Be₄Cu₃Pd in I4/mmm by r2SCAN -> second-largest principal plasma energy ħω_p as a fraction of the largest 1, solar absorptivity of a planar surface 13 %, daylight transmittance at a film thickness of 10 nm 52 %, −ε_1/ε_2 at 800 nm 5.32, reflectance at 800 nm 94 %, difference in %R between polarizations (λ = 800 nm) 1 points
AlLa₂Br₃ in P3̄m1 by r2SCAN -> second-largest principal plasma energy ħω_p as a fraction of the largest 1, solar absorptivity of a planar surface 69 %, daylight transmittance at a film thickness of 200 nm 1 %, −ε_1/ε_2 at 555 nm 0.00, reflectance at 555 nm 23 %, difference in %R between polarizations (λ = 555 nm) 0 points
BaTiSb in P4/nmm by r2SCAN (remark: only rough, in a semimetal) -> second-largest principal plasma energy ħω_p as a fraction of the largest 1
ZrAlTe in P4/nmm by r2SCAN+rVV10 -> second-largest principal plasma energy ħω_p as a fraction of the largest 1, solar absorptivity of a planar surface 52 %, daylight transmittance at a film thickness of 10 nm 35 %, −ε_1/ε_2 at 633 nm 0.00, reflectance at 633 nm 38 %, difference in %R between polarizations (λ = 633 nm) 2 points
Bi₈SnSe in R3m by r2SCAN+rVV10 (remark: only rough, in a semimetal) -> second-largest principal plasma energy ħω_p as a fraction of the largest 1
Mg₂Ag₃O₃ in R3̄m by r2SCAN -> second-largest principal plasma energy ħω_p as a fraction of the largest 1, solar absorptivity of a planar surface 60 %, daylight transmittance at a film thickness of 10 nm 41 %, −ε_1/ε_2 at 633 nm 0.00, reflectance at 633 nm 44 %, difference in %R between polarizations (λ = 633 nm) 11 points
hexagonal silver oxide in P3̄m1 by r2SCAN+rVV10 -> second-largest principal plasma energy ħω_p as a fraction of the largest 1, solar absorptivity of a planar surface 49 %, daylight transmittance at a film thickness of 10 nm 58 %, −ε_1/ε_2 at 633 nm 0.28, reflectance at 633 nm 42 %, difference in %R between polarizations (λ = 633 nm) 7 points
V4C7S8 in P-3, wavelength: 555, thickness: 200 by r2SCAN (remark: only rough, in a semimetal) -> second-largest principal plasma energy ħω_p as a fraction of the largest 1
Pb₃TlCa₄ in P4/mmm by r2SCAN -> second-largest principal plasma energy ħω_p as a fraction of the largest 1, solar absorptivity of a planar surface 25 %, daylight transmittance at a film thickness of 10 nm 56 %, −ε_1/ε_2 at 800 nm 2.51, reflectance at 800 nm 86 %, difference in %R between polarizations (λ = 800 nm) 5 points
Ti₄Mg₈C₂O₉N in P3̄m1 by r2SCAN -> second-largest principal plasma energy ħω_p as a fraction of the largest 1, solar absorptivity of a planar surface 63 %, daylight transmittance at a film thickness of 200 nm 11 %, −ε_1/ε_2 at 555 nm 0.00, reflectance at 555 nm 7 %, difference in %R between polarizations (λ = 555 nm) 5 points
InSnSb9 in R3m by r2SCAN+rVV10 -> second-largest principal plasma energy ħω_p as a fraction of the largest 1, solar absorptivity of a planar surface 22 %, daylight transmittance at a film thickness of 10 nm 11 %, −ε_1/ε_2 at 633 nm 0.71, reflectance at 633 nm 78 %, difference in %R between polarizations (λ = 633 nm) 6 points